Simulation summary

2H-SiC by GFN1-xTB (tight binding) => K_0 203 GPa [measured: SiC (β, F-43m): bulk modulus 220 GPa]
YCo2SiP (I4mm, no. 107), Ni_Co, substitution level 1/10 by GGA-PBEsol => substitution energy 0.10 eV
ordered MoSe1.25Te0.75 (Cm, no. 8) by r2SCAN+D3(BJ) => E_form -0.56 eV per atom
Cu2GaFeS4 (C2) by MACE-MPA-0 (machine-learned potential) => atomic volume 18.8 Å^3/atom